Simulation summary

Hf₃Te₂ (I4/mmm, tetragonal), uniaxially strained by +1.5% along [100] / SCAN+rVV10 / density of states within about 0.2 eV of the Fermi energy: 0.466 states/eV per atom / strain energy E_s: 1.326 meV atom⁻¹ / uniaxial stress σ (positive in tension): 1.260 GPa
Cu₃In (P6₃/mmc, hexagonal) / LAK / density of states within about 0.2 eV of the Fermi energy: 0.294 states/eV per atom
SnCd₄Se₄Te (R3m, rhombohedral) / DFT (r2SCAN) / density of states within about 0.2 eV of the Fermi energy: 0.126 states/eV per atom
HfTiAu2 (P4mm), at 7.5 GPa / DFT (LDA) / density of states within about 0.2 eV of the Fermi energy: 0.487 states/eV per atom / avg. Fermi velocity v_F: 4.594 10⁵ m/s
SrCaPd₂Zn (Imm2, orthorhombic) / DFT (r2SCAN) / density of states within about 0.2 eV of the Fermi energy: 0.403 states/eV per atom
CaPdGa₂Si (Imm2, orthorhombic) / AM05 / density of states within about 0.2 eV of the Fermi energy: 0.306 states/eV per atom
Al₂BiSbTe₄ (P2/m, monoclinic) / DFT (PBEsol) / density of states within about 0.2 eV of the Fermi energy: 0.483 states/eV per atom / modulus of rigidity (Hill average): 17.86 GPa / Young's modulus (Voigt–Reuss–Hill average): 48.40 GPa / Poisson's ratio (Voigt–Reuss–Hill average): 0.355 / v_L (polycrystal): 3.406 km/s / transverse acoustic velocity v_T in polycrystalline form: 1.615 km/s
titanium monosulfide (P6̄m2, hexagonal), +2.25% shear, axes [11̄00] and [0001] / r2SCAN+D3(BJ)-ATM / density of states within about 0.2 eV of the Fermi energy: 0.160 states/eV per atom / avg. Fermi velocity v_F: 2.414 10⁵ m/s / strain energy E_s: 3.495 meV atom⁻¹ / shear stress σ_s: 3.400 GPa